Calculations on a 1T-HfS2-monolayer-supported Nb2 cluster (unreacted with the surface) with rev-vdW-DF2 (remark: the same calculation in r2SCAN+rVV10 missed its lab check) yield an energy of the heaped or upright form relative to the flat-lying form of 2.45 eV.
With r2SCAN+rVV10, we obtain for a supported Cu_4 cluster on bare m-WO3(001) (unreacted with the surface) (remark: this method missed its lab check; the flat form isn't level) an energy of the heaped or upright form relative to the flat-lying form of 0.03 eV.
Calculations on Zn_4 on clean RuO2(110) (unreacted with the surface) with RPBE (remark: the same calculation in r2SCAN+rVV10 missed its lab check; the slab's magnetism may be an artefact) yield an energy of the heaped or upright form relative to the flat-lying form of 0.61 eV.
With DFT (PBEsol), we obtain for a 1T-PtSe2-monolayer-supported Bi5 cluster (unreacted with the surface) (remark: the same calculation in r2SCAN+rVV10 missed its lab check) an energy of the heaped or upright form relative to the flat-lying form of -1.03 eV.
Calculations on Ru_4 cluster on 1L-MoTe2 (unreacted with the surface) with r2SCAN+rVV10 (remark: this method missed its lab check; rests on an intact structure that is metastable against reacting with the surface; the flat form isn't level) yield an energy of the heaped or upright form relative to the flat-lying form of -0.25 eV.
Calculations on 4-atom Nb nucleus on a Ta(110) substrate (unreacted with the surface) with RPBE (remark: the same calculation in r2SCAN+rVV10 missed its lab check) yield an energy of the heaped or upright form relative to the flat-lying form of 1.97 eV.
With r2SCAN+rVV10, we obtain for a 4-atom Re cluster on Cu(111) (unreacted with the surface) (remark: this method missed its lab check) an energy of the heaped or upright form relative to the flat-lying form of 1.78 eV.
With HSE06+D3(BJ)//r2SCAN+rVV10, we obtain for an adsorbed 2-atom Ni cluster on hydroxylated monoclinic-phase HfO2(-111) carrying 2.3 terminal and 2.3 bridging OH per nm² (unreacted with the surface) (remark: the same calculation in r2SCAN+rVV10 missed its lab check; the program warned about an electronic state; the heaped form may be barely stable, or a saddle) an energy of the heaped or upright form relative to the flat-lying form of 1.30 eV.